DFT results

Calculations on rubidium indium bromide (Rb2InBr5) in P4/mmm with HSE06 yield a cell volume per atom of 40 Å^3/atom.